Relaxed structures from a DFT study of these cases:
- an O vacancy with added S near the interface of amorphous SiO2 on amorphous InGaZnO4
- an O vacancy near the interface of amorphous SiO2 on amorphous InGaZnO4

They can include metastable forms and reference structures, such as a clean host or a free molecule. Learned potentials proposed many of the starting structures, and made any amorphous part.

A periodic cell (Ga20In20O149SSi35Zn20, charge +1, net moment 1 μB), relaxed in r2SCAN:
245
Lattice="11 0 0 0 11 0 0 0 26.3236" pbc="T T T"
O 6.934 4.492 -0.001
Si 9.34 10.052 0.102
O 7.649 9.929 0.195
O 4.697 3.73 0.314
O 9.792 0.527 0.417
O 6.763 1.838 0.365
Zn 8.876 2.126 0.6
Zn 0.444 5.743 0.615
O 1.554 7.438 0.558
Ga 6.292 0.115 0.724
S 2.624 2.94 0.75
O 2.195 10.536 0.779
In 5.405 5.741 0.895
O 9.537 6.025 0.958
O 6.674 7.402 1.119
O 10.009 9.014 1.192
In 8.626 7.544 1.921
Ga 0.862 8.656 1.962
In 1.93 1.012 2.248
O 8.952 3.193 2.198
O 0.845 4.777 2.328
O 6.005 10.758 2.485
O 4.386 5.416 2.694
Zn 4.579 9.379 2.761
Ga 10.552 3.582 2.947
O 2.666 8.447 2.88
Zn 2.675 4.34 2.957
O 10.853 7.476 3.14
O 0.729 10.241 3.14
O 5.949 2.818 3.157
O 0.385 1.982 3.29
O 3.48 10.943 3.402
Zn 7.803 2.428 3.507
O 3.064 2.577 3.661
O 8.091 8.515 3.704
Ga 5.592 4.494 3.822
Zn 3.625 6.998 3.812
Zn 7.349 10.27 3.873
O 7.034 5.615 3.995
In 5.008 1.214 4.079
Zn 0.553 5.928 4.123
Ga 2.204 9.835 4.202
O 8.533 0.778 4.263
O 5.087 8.2 4.306
O 10.242 4.435 4.613
O 2.437 5.67 4.597
In 10.621 0.593 4.673
In 9.871 8.222 4.833
Zn 6.798 7.379 4.922
O 6.123 10.856 5.298
Ga 2.553 2.151 5.368
O 1.719 0.52 5.461
O 4.78 4.55 5.482
In 8.305 4.891 5.527
O 7.236 3.074 5.576
O 2.624 8.964 5.73
O 10.604 9.818 5.809
O 8.623 6.927 5.923
O 4.274 1.856 6.022
O 0.229 6.936 6.027
Zn 5.016 9.29 6.025
Ga 3.135 4.957 6.249
In 7.921 1.209 6.402
O 10.1 1.799 6.357
O 1.849 3.526 6.417
Zn 10.839 3.595 6.415
Ga 1.782 7.636 6.668
Ga 5.604 3.462 6.788
O 6.232 7.909 6.956
O 2.953 6.406 7.322
In 2.001 10.503 7.327
O 9.46 4.737 7.354
Ga 9.987 6.596 7.482
O 8.165 10.46 7.477
O 6.652 4.875 7.627
O 4.213 10.11 7.618
O 6.149 1.792 7.671
Zn 10.035 9.841 7.691
Ga 4.524 0.92 7.768
O 4.016 3.939 7.942
Ga 7.531 8.79 7.925
O 2.75 1.274 8.248
O 1.539 8.629 8.245
O 9.248 8.103 8.291
Zn 10.357 1.646 8.431
Zn 5.709 6.564 8.392
O 8.496 2.196 8.491
Ga 2.392 3.055 8.478
O 0.32 10.987 8.523
Ga 7.959 3.995 8.668
O 0.388 6.14 8.727
O 0.548 3.232 8.806
In 2.292 6.92 9.421
Ga 6.83 1.44 9.456
O 4.342 7.584 9.453
O 6.85 9.046 9.631
O 5.033 0.668 9.728
Ga 10.767 4.689 9.655
In 4.766 9.556 9.812
Zn 4.839 4.074 9.895
O 6.624 3.279 9.952
O 8.941 4.917 9.954
Zn 0.9 9.643 10.057
O 3.132 3.026 10.271
O 6.267 6.068 10.419
O 3.461 5.54 10.595
O 2.83 10.096 10.754
O 7.662 0.664 10.889
O 10.289 10.323 10.893
In 3.11 1.108 10.982
In 8.347 9.601 10.969
O 1.379 7.98 11.084
Ga 7.912 5.837 11.248
O 0.532 4.987 11.313
Ga 4.77 6.698 11.33
O 9.74 2.505 11.418
Zn 2.34 4.245 11.549
O 8.931 7.313 11.67
Ga 10.548 0.893 11.861
In 7.721 2.622 11.87
O 1.249 1.603 11.965
O 4.772 8.49 12.003
O 5.679 2.501 12.348
In 0.132 6.91 12.359
Zn 10.554 3.836 12.585
O 7.581 4.628 12.597
In 2.692 8.928 12.735
O 7.586 9.472 12.902
O 3.576 1.089 13.056
O 4.562 5.71 13.064
O 9.907 0.058 13.446
O 2.184 6.868 13.382
Si 5.081 1.518 13.529
O 2.443 4.169 13.474
Ga 5.758 9.179 13.519
O 5.914 0.124 13.642
O 10.194 5.497 13.606
Zn 8.51 7.873 13.582
O 10.407 8.391 13.705
O 1.361 10.17 13.739
Zn 7.89 0.184 13.864
In 5.932 4.201 13.911
Si 3.11 5.626 13.891
In 1.884 2.025 13.998
O 8.199 2.102 14.037
O 10.843 2.697 14.121
Si 10.835 9.888 14.155
O 6.592 7.688 14.362
O 4.073 9.204 14.475
O 5.063 2.51 14.779
Si 9.465 2.562 14.977
Si 9.752 5.461 15.162
O 8.639 6.652 15.382
O 9.094 4.04 15.539
O 3.442 5.671 15.47
O 6.365 5.256 15.555
Si 6.981 6.703 15.604
O 10.405 10.031 15.729
O 2.053 2.004 15.98
Si 4.053 9.672 16.048
O 0.057 5.719 16.059
O 9.747 1.565 16.212
O 5.399 10.546 16.25
O 7.913 10.787 16.371
O 2.751 10.512 16.464
Si 9.52 0.025 16.642
O 4.369 3.732 17.02
Si 3.595 5.124 16.993
O 6.649 7.404 17.016
O 4.203 8.423 17.042
Si 2.461 0.982 17.128
Si 6.53 0.179 17.188
O 6.31 1.775 17.323
O 2.09 4.977 17.593
Si 0.592 5.584 17.567
Si 5.256 7.496 17.843
Si 4.963 2.52 17.877
O 3.794 1.405 17.97
O 4.464 6.1 17.96
O 0.602 7.104 18.148
O 1.282 0.862 18.23
O 9.88 10.806 18.19
O 10.587 4.648 18.436
O 6.55 10.535 18.673
Si 10.91 0.737 19.045
O 10.13 2.143 19.233
O 5.383 3.101 19.337
O 5.732 8.101 19.277
O 2.635 8.257 19.479
Si 1.212 7.487 19.581
Si 10.384 3.659 19.696
Si 5.922 9.622 19.845
O 1.474 6.099 20.346
O 4.412 10.053 20.271
O 0.214 8.441 20.424
O 0.211 0.08 20.486
O 3.18 4.006 20.459
O 0.702 3.618 20.617
Si 4.775 3.875 20.598
O 9.174 4.19 20.658
O 5.313 5.402 20.752
Si 3.37 8.924 20.767
Si 1.83 4.681 20.991
O 6.789 9.722 21.198
Si 0.628 9.754 21.297
O 4.095 7.729 21.616
O 2.217 9.662 21.63
O 5.109 3.042 21.941
Si 5.068 6.478 21.933
Si 8.895 3.957 22.23
O 6.546 6.989 22.305
O 7.689 2.916 22.42
O 1.893 4.989 22.575
O 10.887 9.759 22.717
Si 6.805 10.31 22.726
O 6.123 0.781 22.763
Si 6.235 2.376 22.87
O 8.97 7.974 22.86
O 10.238 3.454 22.978
O 8.516 5.353 23.03
O 8.383 10.547 23.067
O 4.418 5.666 23.207
Si 7.865 6.856 23.183
Si 9.487 9.425 23.405
Si 2.984 5.12 23.738
O 6.135 9.328 23.802
O 3.115 3.577 24.293
O 5.961 2.837 24.403
Si 10.611 3.441 24.555
O 0.802 2.344 24.756
O 2.46 6.228 24.811
O 7.537 6.879 24.785
O 3.029 0.838 24.92
Si 2.392 2.336 25.034
O 9.725 9.386 24.998
O 2.822 9.026 25.099
O 10.95 4.913 25.177
O 9.193 3.139 25.317
In 8.725 5.263 25.587
In 6.207 8.426 25.62
Si 2.769 7.522 25.755
Si 3.191 10.453 25.836
Si 6.069 3.144 25.969
O 4.324 7.283 26.248
O 4.798 10.295 26.278

A periodic cell (Ga20In20O149SSi35Zn20, charge +1, net moment 1 μB), relaxed in r2SCAN:
245
Lattice="11 0 0 0 11 0 0 0 26.3236" pbc="T T T"
Si 9.373 10.058 0.12
O 7.681 9.96 0.191
O 6.837 1.878 0.36
O 9.847 0.524 0.453
O 4.738 3.657 0.47
Zn 0.384 5.817 0.466
O 1.523 7.488 0.497
Zn 8.948 2.147 0.565
Ga 6.36 0.164 0.752
In 5.452 5.802 0.845
O 9.492 6.08 0.826
O 2.24 10.593 0.839
S 1.744 2.986 0.851
O 6.637 7.493 1.131
O 10.021 9.002 1.208
In 8.616 7.537 1.904
Ga 0.86 8.582 1.986
Zn 3.626 3.582 2.079
O 8.973 3.125 2.225
O 0.739 4.774 2.187
In 1.859 0.928 2.356
O 6.093 10.772 2.506
O 4.465 5.333 2.651
Zn 4.713 9.313 2.788
O 2.637 8.339 2.857
Ga 10.562 3.519 2.984
O 10.868 7.354 3.12
O 5.932 2.797 3.168
O 0.74 10.167 3.177
O 3.545 10.793 3.392
O 0.439 1.996 3.501
O 3.176 2.379 3.531
Zn 7.8 2.38 3.525
Zn 3.653 6.881 3.708
O 8.149 8.491 3.703
Ga 5.681 4.496 3.858
Zn 7.408 10.236 3.928
O 7.12 5.602 3.974
In 5.035 1.118 4.089
Zn 0.693 5.858 4.118
Ga 2.262 9.713 4.18
O 8.559 0.758 4.322
O 5.128 8.094 4.264
O 10.318 4.455 4.603
In 10.647 0.542 4.774
In 9.922 8.146 4.836
O 2.437 5.998 4.888
Zn 6.841 7.362 4.94
Ga 2.575 2.141 5.282
O 6.116 10.762 5.308
O 1.781 0.487 5.443
O 4.804 4.543 5.472
In 8.367 4.885 5.532
O 7.273 3.07 5.559
O 2.719 8.926 5.741
O 10.666 9.743 5.822
O 8.617 6.924 5.94
O 4.296 1.857 5.989
Zn 4.982 9.217 6.02
O 0.224 6.911 6.073
O 1.889 3.518 6.329
Ga 3.184 4.945 6.293
In 7.962 1.212 6.447
O 10.128 1.797 6.405
Zn 10.89 3.585 6.445
Ga 1.893 7.496 6.568
Ga 5.626 3.437 6.776
O 6.227 7.886 6.968
In 2.027 10.436 7.305
O 9.482 4.722 7.359
O 3.035 6.351 7.444
O 8.229 10.412 7.421
Ga 10.024 6.586 7.528
O 6.658 4.851 7.624
O 4.243 10.093 7.635
Ga 4.526 0.908 7.741
O 6.166 1.763 7.66
Zn 10.084 9.754 7.703
O 4.036 3.879 7.93
Ga 7.538 8.781 7.917
O 2.753 1.241 8.221
O 1.547 8.562 8.172
O 9.237 8.067 8.333
Zn 5.687 6.56 8.396
Zn 10.373 1.602 8.455
O 8.505 2.179 8.512
Ga 2.411 3.013 8.475
O 0.347 10.945 8.517
Ga 7.968 3.986 8.67
O 0.565 3.218 8.765
O 0.398 6.11 8.766
In 2.296 6.934 9.424
Ga 6.813 1.443 9.476
O 4.355 7.601 9.499
O 6.861 9.093 9.616
O 5.026 0.688 9.732
Ga 10.784 4.652 9.674
In 4.776 9.574 9.815
Zn 4.837 4.077 9.894
O 6.622 3.283 9.951
O 8.953 4.897 9.96
Zn 0.919 9.646 10.049
O 3.127 3.018 10.268
O 6.284 6.083 10.415
O 3.487 5.534 10.596
O 2.838 10.1 10.767
O 7.662 0.677 10.906
O 10.3 10.337 10.889
In 3.126 1.109 11.002
In 8.359 9.611 10.963
O 1.381 7.99 11.085
Ga 7.926 5.845 11.239
O 0.546 4.974 11.327
Ga 4.784 6.714 11.328
O 9.758 2.513 11.419
Zn 2.362 4.254 11.553
O 8.943 7.319 11.67
Ga 10.562 0.899 11.867
In 7.735 2.641 11.87
O 1.262 1.607 11.978
O 4.78 8.502 12.027
O 5.691 2.516 12.359
In 0.135 6.916 12.355
Zn 10.564 3.841 12.6
O 7.59 4.644 12.597
In 2.699 8.933 12.745
O 7.589 9.48 12.893
O 3.591 1.106 13.074
O 4.574 5.728 13.076
O 9.916 0.066 13.447
O 2.19 6.874 13.386
Si 5.096 1.537 13.546
O 2.461 4.178 13.48
Ga 5.762 9.197 13.533
O 10.197 5.508 13.609
Zn 8.511 7.885 13.582
O 5.927 0.14 13.654
O 10.409 8.397 13.706
Zn 7.902 0.201 13.836
O 1.365 10.172 13.754
In 5.945 4.223 13.917
Si 3.122 5.637 13.899
In 1.897 2.043 14.007
O 8.213 2.118 14.036
O 10.855 2.707 14.133
Si 10.837 9.892 14.162
O 6.604 7.721 14.389
O 4.076 9.225 14.494
O 5.083 2.532 14.794
Si 9.474 2.575 14.983
Si 9.758 5.479 15.166
O 8.645 6.666 15.393
O 9.108 4.054 15.548
O 3.446 5.678 15.482
O 6.369 5.28 15.565
Si 6.989 6.724 15.623
O 10.389 10.037 15.732
O 2.074 2.033 15.987
O 0.066 5.752 16.056
Si 4.052 9.704 16.063
O 9.749 1.575 16.216
O 5.384 10.601 16.255
O 7.904 10.81 16.39
O 2.742 10.532 16.485
Si 9.511 0.037 16.646
Si 3.595 5.148 17.012
O 6.659 7.418 17.04
Si 2.46 1.008 17.14
O 4.372 3.756 17.064
O 4.223 8.465 17.068
Si 6.522 0.21 17.201
O 6.31 1.805 17.362
O 2.086 5.013 17.609
Si 0.586 5.609 17.568
Si 4.957 2.536 17.917
Si 5.264 7.522 17.863
O 3.788 1.42 17.994
O 4.461 6.132 17.973
O 1.267 0.912 18.23
O 0.579 7.116 18.179
O 9.88 10.824 18.195
O 10.568 4.668 18.414
O 6.529 10.548 18.679
Si 10.894 0.776 19.041
O 10.094 2.173 19.226
O 5.734 8.117 19.306
O 5.359 3.093 19.396
O 2.606 8.279 19.491
Si 1.18 7.515 19.61
Si 10.325 3.695 19.678
Si 5.913 9.645 19.861
O 4.399 10.064 20.291
O 3.111 4.036 20.371
O 1.428 6.152 20.43
O 0.182 8.493 20.428
O 0.201 0.134 20.487
O 0.622 3.675 20.63
Si 4.691 3.88 20.618
O 9.073 4.235 20.587
O 5.25 5.397 20.794
Si 3.341 8.949 20.777
Si 1.788 4.698 20.991
O 6.79 9.786 21.206
Si 0.605 9.805 21.297
O 4.038 7.742 21.632
O 2.192 9.701 21.634
Si 5.027 6.504 21.947
O 4.925 3.057 21.998
Si 8.771 4.033 22.157
O 6.505 7.054 22.259
O 7.514 3.064 22.382
O 1.935 4.895 22.587
O 10.858 9.822 22.714
Si 6.785 10.378 22.732
O 6.089 0.842 22.762
O 8.925 8.054 22.848
Si 6.112 2.438 22.894
O 10.098 3.477 22.879
O 8.472 5.437 22.99
O 8.355 10.617 23.112
Si 7.811 6.942 23.155
O 4.417 5.713 23.255
Si 9.466 9.488 23.415
Si 2.959 5.212 23.774
O 6.1 9.386 23.789
O 5.868 2.858 24.445
Si 10.579 3.469 24.419
O 0.81 2.402 24.467
O 3.077 3.786 24.579
O 2.385 6.436 24.681
O 7.479 6.942 24.755
O 10.92 4.956 25.026
O 9.742 9.412 25.002
O 3.054 1.049 25.122
Si 2.28 2.489 25.125
O 2.85 9.169 25.128
O 9.217 3.147 25.274
In 8.704 5.284 25.46
In 6.189 8.505 25.611
Si 2.753 7.636 25.715
Si 3.231 10.576 25.904
Si 6.068 3.167 26.007
O 6.928 4.548 26.242
O 4.3 7.315 26.206
O 4.843 10.387 26.296

A periodic cell (Ga20In20O149SSi35Zn20, charge +3, net moment 1 μB), relaxed in r2SCAN:
245
Lattice="11 0 0 0 11 0 0 0 26.3236" pbc="T T T"
O 4.835 10.367 0.01
Si 9.395 10.076 0.116
O 7.701 9.953 0.203
O 6.839 1.877 0.377
O 9.861 0.532 0.507
Zn 8.955 2.153 0.535
O 4.744 3.661 0.482
Zn 0.386 5.826 0.452
O 1.541 7.48 0.494
Ga 6.37 0.155 0.748
In 5.453 5.799 0.827
O 9.494 6.077 0.83
S 1.722 2.959 0.85
O 2.23 10.543 0.858
O 6.606 7.513 1.142
O 10.048 9.003 1.19
In 8.597 7.568 1.841
Ga 0.889 8.607 1.941
Zn 3.593 3.607 2.054
O 9.023 3.125 2.212
O 0.771 4.784 2.19
In 1.875 0.92 2.351
O 6.088 10.773 2.513
O 4.463 5.339 2.655
Zn 4.69 9.313 2.736
O 2.703 8.35 2.838
Ga 10.605 3.513 2.972
O 10.943 7.375 3.112
O 5.97 2.793 3.191
O 0.757 10.165 3.192
O 3.548 10.806 3.429
O 3.21 2.396 3.528
Zn 7.824 2.365 3.457
O 0.501 2.016 3.557
Zn 3.695 6.889 3.713
O 8.166 8.491 3.676
Ga 5.677 4.492 3.848
Zn 7.429 10.239 3.882
O 7.114 5.601 3.97
Zn 0.742 5.854 4.049
In 5.046 1.127 4.088
Ga 2.281 9.685 4.167
O 8.576 0.771 4.301
O 5.147 8.143 4.29
O 10.358 4.452 4.603
In 10.654 0.539 4.764
In 9.94 8.129 4.795
O 2.447 6.045 4.92
Zn 6.859 7.369 4.912
Ga 2.556 2.145 5.25
O 6.199 10.82 5.332
O 1.755 0.503 5.491
O 4.805 4.544 5.472
In 8.405 4.875 5.471
O 7.272 3.088 5.615
O 2.685 8.935 5.758
O 10.588 9.753 5.818
O 8.621 6.914 5.92
O 4.27 1.839 6
Zn 5.038 9.245 6.013
O 0.21 6.927 6.082
O 1.888 3.51 6.345
Ga 3.192 4.939 6.299
In 7.891 1.168 6.4
O 10.093 1.782 6.427
Zn 10.88 3.583 6.43
Ga 1.898 7.462 6.522
Ga 5.642 3.45 6.77
O 6.246 7.911 6.99
In 2.05 10.429 7.298
O 9.452 4.718 7.358
O 3.031 6.355 7.453
Ga 9.995 6.591 7.505
O 4.264 10.106 7.621
O 8.197 10.479 7.56
Ga 4.521 0.925 7.731
O 6.153 1.783 7.687
O 6.596 4.849 7.717
Zn 10.052 9.763 7.674
O 4.019 3.871 7.918
Ga 7.533 8.803 7.958
O 1.537 8.593 8.207
O 2.75 1.213 8.308
O 9.233 8.079 8.336
Zn 10.329 1.613 8.431
Ga 2.391 3.013 8.442
Zn 5.677 6.575 8.382
O 0.314 10.955 8.538
O 8.487 2.192 8.565
Ga 7.96 3.997 8.671
O 0.545 3.206 8.76
O 0.379 6.12 8.755
In 2.287 6.917 9.403
Ga 6.834 1.43 9.48
O 4.347 7.607 9.496
Ga 10.774 4.656 9.652
O 6.856 9.074 9.669
O 5.046 0.674 9.764
Zn 4.833 4.099 9.831
In 4.774 9.574 9.806
O 6.602 3.25 10.035
O 8.945 4.899 9.968
Zn 0.895 9.579 9.978
O 3.124 3.033 10.249
O 6.275 6.086 10.427
O 3.476 5.543 10.582
O 2.805 10.075 10.736
O 10.306 10.307 10.846
In 3.065 1.092 10.876
O 7.659 0.681 10.97
In 8.352 9.567 11.008
O 1.359 7.994 11.074
Ga 7.929 5.883 11.211
O 0.539 4.976 11.311
Ga 4.766 6.733 11.3
O 9.786 2.517 11.399
Zn 2.366 4.255 11.533
O 8.935 7.353 11.678
Ga 10.557 0.884 11.823
O 1.251 1.584 11.929
In 7.78 2.668 11.872
O 4.767 8.506 12.033
In 0.142 6.904 12.357
O 5.712 2.606 12.523
Zn 10.6 3.842 12.596
O 7.636 4.671 12.581
In 2.692 8.946 12.741
O 3.585 1.09 12.984
O 7.58 9.464 12.952
O 4.553 5.736 13.053
O 9.897 0.037 13.38
O 2.181 6.872 13.373
Si 5.053 1.458 13.515
O 2.441 4.163 13.457
O 10.21 5.501 13.604
Zn 8.529 7.872 13.622
Ga 5.747 9.14 13.558
O 5.916 0.123 13.665
O 10.43 8.396 13.694
O 1.362 10.215 13.74
Zn 7.902 0.185 13.89
In 1.853 1.976 13.948
In 5.997 4.386 13.863
Si 3.099 5.62 13.889
O 8.204 2.108 14.019
O 10.841 2.682 14.112
Si 10.835 9.899 14.142
O 6.596 7.655 14.391
O 4.062 9.209 14.5
O 5.074 2.599 14.693
Si 9.46 2.573 14.975
Si 9.786 5.472 15.169
O 8.669 6.665 15.389
O 9.104 4.055 15.522
O 3.47 5.643 15.458
O 6.41 5.246 15.601
Si 7.017 6.706 15.658
O 10.367 10.054 15.697
O 2.268 1.974 15.885
O 0.095 5.723 16.05
Si 4.043 9.658 16.086
O 9.734 1.573 16.199
O 5.364 10.581 16.244
O 7.887 10.808 16.35
O 2.731 10.471 16.529
Si 9.495 0.036 16.64
O 4.393 3.699 17
Si 3.613 5.104 16.993
Si 2.476 0.979 17.121
O 6.685 7.399 17.063
O 4.246 8.407 17.061
Si 6.509 0.178 17.198
O 6.278 1.775 17.333
O 2.107 4.966 17.584
Si 0.61 5.584 17.572
Si 4.947 2.514 17.937
Si 5.28 7.478 17.886
O 3.771 1.402 18.018
O 4.498 6.071 17.953
O 1.2 0.984 18.103
O 0.619 7.093 18.162
O 9.861 10.822 18.18
O 10.582 4.648 18.404
O 6.533 10.509 18.663
Si 10.885 0.792 19.009
O 10.066 2.17 19.222
O 5.742 8.085 19.318
O 5.356 3.106 19.386
O 2.628 8.238 19.5
Si 1.188 7.498 19.61
Si 10.325 3.688 19.682
Si 5.918 9.62 19.869
O 4.402 10.041 20.277
O 0.276 0.136 20.419
O 3.118 4.051 20.354
O 1.396 6.132 20.435
O 0.189 8.497 20.398
O 0.633 3.644 20.616
Si 4.693 3.892 20.623
O 9.081 4.248 20.588
O 5.265 5.402 20.797
Si 3.349 8.928 20.786
Si 1.785 4.68 20.989
O 6.795 9.781 21.207
Si 0.618 9.808 21.265
O 2.197 9.682 21.631
O 4.051 7.736 21.653
O 4.924 3.062 21.996
Si 5.04 6.498 21.964
Si 8.777 4.046 22.16
O 6.514 7.053 22.283
O 7.511 3.09 22.389
O 1.943 4.865 22.586
O 6.088 0.853 22.741
O 10.842 9.864 22.663
Si 6.78 10.389 22.729
Si 6.114 2.446 22.893
O 10.108 3.482 22.869
O 8.934 8.073 22.863
O 8.496 5.449 23.005
O 8.346 10.634 23.118
Si 7.829 6.953 23.168
O 4.423 5.695 23.262
Si 9.473 9.519 23.402
Si 2.964 5.191 23.772
O 6.085 9.409 23.792
Si 10.583 3.459 24.409
O 0.806 2.382 24.463
O 5.866 2.845 24.452
O 3.078 3.767 24.589
O 2.381 6.414 24.677
O 7.497 6.953 24.772
O 10.929 4.936 25.038
O 9.778 9.468 24.989
Si 2.276 2.469 25.113
O 2.854 9.157 25.122
O 3.046 1.029 25.151
O 9.211 3.139 25.25
In 8.713 5.277 25.451
In 6.182 8.502 25.593
Si 2.76 7.619 25.696
Si 3.226 10.551 25.915
Si 6.071 3.164 26.01
O 6.936 4.543 26.246
O 4.307 7.301 26.184

A periodic cell (Ga20In20O149SSi35Zn20, charge +4), relaxed in r2SCAN:
245
Lattice="11 0 0 0 11 0 0 0 26.3236" pbc="T T T"
O 4.808 10.32 0.041
Si 9.367 10.076 0.107
O 7.68 9.962 0.189
O 6.822 1.881 0.399
O 9.825 0.532 0.534
O 4.726 3.696 0.514
O 1.561 7.443 0.532
Zn 8.954 2.171 0.584
Zn 0.44 5.742 0.565
Ga 6.344 0.156 0.737
S 1.636 2.856 0.753
O 2.185 10.466 0.837
In 5.484 5.793 0.86
O 9.533 6.016 0.879
O 6.663 7.489 1.153
O 10.047 9.006 1.164
In 8.652 7.543 1.867
Ga 0.92 8.655 1.915
Zn 3.403 3.729 2.004
In 1.901 0.925 2.308
O 9.12 3.118 2.253
O 0.915 4.85 2.35
O 6.077 10.776 2.505
O 4.428 5.361 2.661
Zn 4.656 9.341 2.707
O 2.712 8.399 2.857
Ga 10.71 3.567 3.001
O 10.927 7.449 3.113
O 6.038 2.817 3.188
O 0.757 10.211 3.178
O 3.541 10.855 3.4
Zn 7.881 2.416 3.503
O 3.245 2.456 3.48
O 0.587 2.055 3.608
Zn 3.686 6.918 3.709
O 8.167 8.508 3.68
Ga 5.652 4.497 3.826
Zn 7.417 10.254 3.864
In 5.057 1.173 4.046
O 7.092 5.618 3.977
Zn 0.739 5.915 4.044
Ga 2.272 9.755 4.188
O 8.587 0.769 4.302
O 5.159 8.165 4.271
O 10.347 4.478 4.632
In 10.673 0.561 4.753
In 9.937 8.176 4.809
O 2.45 6.097 4.945
Zn 6.858 7.386 4.903
Ga 2.545 2.169 5.185
O 6.186 10.834 5.306
O 1.788 0.498 5.471
O 4.807 4.555 5.463
In 8.394 4.902 5.483
O 7.299 3.095 5.614
O 2.72 8.952 5.748
O 10.636 9.78 5.826
O 8.606 6.952 5.918
O 4.268 1.856 5.964
Zn 5.015 9.262 5.987
O 0.21 6.946 6.072
O 1.9 3.516 6.327
Ga 3.197 4.946 6.295
In 7.91 1.183 6.402
O 10.11 1.801 6.418
Zn 10.891 3.609 6.423
Ga 1.92 7.47 6.501
Ga 5.648 3.46 6.755
O 6.24 7.914 6.955
In 2.054 10.442 7.296
O 9.457 4.746 7.364
O 3.038 6.357 7.456
Ga 10.019 6.606 7.519
O 8.208 10.467 7.517
O 4.29 10.112 7.604
Ga 4.53 0.936 7.686
O 6.162 1.787 7.666
O 6.616 4.87 7.681
Zn 10.068 9.78 7.679
O 4.038 3.878 7.915
Ga 7.538 8.798 7.925
O 1.549 8.594 8.187
O 2.773 1.219 8.296
O 9.242 8.092 8.334
Zn 10.356 1.619 8.416
Ga 2.409 3.016 8.431
Zn 5.666 6.566 8.363
O 8.509 2.195 8.541
O 0.336 10.965 8.535
O 0.561 3.219 8.747
Ga 7.969 4.007 8.656
O 0.384 6.129 8.767
In 2.292 6.934 9.397
Ga 6.834 1.427 9.466
O 4.362 7.599 9.485
Ga 10.774 4.657 9.648
O 6.867 9.061 9.639
O 5.065 0.665 9.748
Zn 4.852 4.101 9.837
In 4.786 9.569 9.795
O 6.631 3.256 9.983
O 8.946 4.886 9.981
Zn 0.916 9.599 9.976
O 3.142 3.04 10.242
O 6.258 6.05 10.426
O 3.461 5.557 10.582
O 2.82 10.08 10.724
O 7.705 0.671 10.934
In 3.113 1.098 10.886
O 10.321 10.296 10.854
In 8.386 9.525 10.961
O 1.356 8 11.069
Ga 7.909 5.856 11.228
O 0.53 4.963 11.316
Ga 4.768 6.716 11.323
O 9.796 2.503 11.412
Zn 2.362 4.256 11.516
O 8.914 7.338 11.678
Ga 10.582 0.87 11.827
In 7.774 2.682 11.849
O 1.27 1.589 11.925
O 4.768 8.502 12.025
O 5.736 2.53 12.414
In 0.147 6.903 12.359
Zn 10.604 3.833 12.603
O 7.607 4.658 12.604
In 2.692 8.952 12.729
O 7.585 9.467 12.914
O 3.601 1.062 12.983
O 4.552 5.715 13.059
O 9.886 0.033 13.382
O 2.428 4.169 13.444
O 2.181 6.875 13.363
Si 5.074 1.493 13.515
Ga 5.731 9.168 13.546
O 10.218 5.488 13.603
Zn 8.507 7.872 13.618
O 5.933 0.123 13.658
O 10.399 8.389 13.686
O 1.338 10.194 13.723
Zn 7.902 0.203 13.789
In 1.909 2.014 13.938
In 5.936 4.253 13.877
Si 3.097 5.623 13.887
O 8.208 2.099 14.015
O 10.849 2.667 14.106
Si 10.817 9.887 14.147
O 6.599 7.678 14.357
O 4.059 9.223 14.494
O 4.999 2.55 14.728
Si 9.467 2.555 14.975
Si 9.77 5.46 15.165
O 8.64 6.649 15.357
O 9.098 4.038 15.513
O 6.37 5.249 15.55
O 3.438 5.647 15.462
Si 6.986 6.699 15.621
O 10.352 10.037 15.699
O 2.175 2.023 15.913
O 0.059 5.73 16.065
Si 4.04 9.691 16.078
O 9.744 1.558 16.198
O 5.366 10.598 16.247
O 7.884 10.803 16.384
O 2.724 10.519 16.487
Si 9.489 0.023 16.648
O 4.404 3.746 17.038
Si 3.583 5.123 17.001
O 6.641 7.398 17.02
Si 2.463 1.005 17.122
O 4.218 8.448 17.069
Si 6.507 0.195 17.209
O 6.289 1.794 17.349
O 2.079 4.961 17.587
Si 0.582 5.58 17.585
Si 4.959 2.537 17.938
Si 5.255 7.502 17.873
O 3.769 1.433 17.988
O 4.449 6.111 17.955
O 1.208 0.993 18.128
O 0.6 7.084 18.183
O 9.879 10.811 18.185
O 10.559 4.64 18.418
O 6.508 10.533 18.68
Si 10.881 0.79 19.02
O 10.056 2.162 19.231
O 5.742 8.095 19.301
O 5.345 3.095 19.408
O 2.616 8.212 19.523
Si 1.169 7.486 19.631
Si 10.311 3.682 19.698
Si 5.899 9.625 19.869
O 4.381 10.028 20.284
O 0.295 0.141 20.427
O 3.11 4.072 20.371
O 0.175 8.503 20.404
O 1.359 6.128 20.473
O 0.622 3.634 20.63
Si 4.684 3.89 20.639
O 9.065 4.231 20.607
O 5.277 5.393 20.814
Si 3.342 8.905 20.803
Si 1.768 4.676 21.013
O 6.766 9.772 21.219
Si 0.619 9.806 21.273
O 4.055 7.721 21.67
O 2.191 9.662 21.653
O 4.901 3.057 22.013
Si 5.037 6.479 21.987
Si 8.76 4.037 22.178
O 6.504 7.04 22.333
O 7.486 3.096 22.424
O 1.926 4.844 22.613
O 10.83 9.882 22.662
Si 6.762 10.391 22.734
O 6.066 0.85 22.757
Si 6.088 2.445 22.916
O 10.088 3.461 22.886
O 8.929 8.075 22.864
O 8.507 5.444 23.026
O 8.331 10.639 23.106
Si 7.839 6.945 23.188
O 4.415 5.662 23.274
Si 9.461 9.525 23.391
Si 2.973 5.12 23.791
O 6.09 9.41 23.817
O 0.805 2.322 24.404
Si 10.594 3.415 24.412
O 5.835 2.832 24.479
O 3.094 3.668 24.559
O 2.406 6.302 24.76
O 7.536 6.951 24.799
O 9.764 9.498 24.978
O 3.032 0.923 25.098
Si 2.279 2.369 25.064
O 10.938 4.885 25.077
O 2.854 9.074 25.113
O 9.232 3.108 25.284
In 8.737 5.266 25.476
In 6.196 8.478 25.615
Si 2.775 7.551 25.728
Si 3.203 10.472 25.899
Si 6.044 3.168 26.034
O 4.333 7.282 26.217
O 6.947 4.526 26.258
